Calculated properties

We ran PBE0 on K3ScSi2O7 [P63/mmc] and found that its ε∞ is 2.65, its frequency of the softest optical mode at the Brillouin-zone center is 37 cm^-1 and its highest zone-centre phonon wavenumber with the longitudinal-optical (LO) correction is 1092 cm^-1. We ran r2SCAN on tetragonal Ag2CdSiTe4 [I-4, #82] and found that its ε∞ is 9.08. We ran r2SCAN on orthorhombic Zn4Te3S [Pmn21, #31] and found that its ε∞ is 7.20, its frequency of the softest optical mode at the Brillouin-zone center is 46 cm^-1 and its highest zone-centre phonon wavenumber with the longitudinal-optical (LO) correction is 307 cm^-1. When GdBO3 [C2/c] is calculated with HSE06, on the structure from r2SCAN, the ε∞ is 3.32. We ran r2SCANh on triclinic Ag3Cu3P2S8 [P1, #1] and found that its ε∞ is 6.68, its frequency of the softest optical mode at the Brillouin-zone center is 34 cm^-1 and its highest zone-centre phonon wavenumber with the longitudinal-optical (LO) correction is 549 cm^-1. When rhombohedral PbNi(BO3)2 [R-3, #148] is calculated with HSE06, on the structure from r2SCAN+U, the ε∞ is 4.08. When LiNbO3-type magnesium metastannate is calculated with r2SCAN, the ε∞ is 3.74, the min. optical phonon freq. is 195 cm^-1 and the highest zone-centre phonon wavenumber with the longitudinal-optical (LO) correction is 728 cm^-1. We ran r2SCAN on monoclinic Ag2HgGeTe3S [Cm, #8] and found that its ε∞ is 12.02. We ran r2SCAN on NaInTe2 [I-42d] and found that its ε∞ is 5.73. When monoclinic ScNb2O6 [P21/c, #14] is calculated with PBEsol+U, the ε∞ is 6.87, the frequency of the softest optical mode at the Brillouin-zone center is 102 cm^-1 and the highest zone-centre phonon wavenumber with the longitudinal-optical (LO) correction is 768 cm^-1. When trigonal RbCu3O2 [P-3m1, #164] is calculated with r2SCAN, the ε∞ is 4.55, the frequency of the softest optical mode at the Brillouin-zone center is 43 cm^-1, the highest zone-centre phonon wavenumber with the longitudinal-optical (LO) correction is 644 cm^-1, the wavenumber of the lowest infrared-active vibration is 43 cm^-1 and the Δn(0) is 1.229. When NaTaN2 [Cm] is calculated with HSE06, the ε∞ is 6.86, the frequency of the softest optical mode at the Brillouin-zone center is -19 cm^-1 and the highest zone-centre phonon wavenumber with the longitudinal-optical (LO) correction is 718 cm^-1.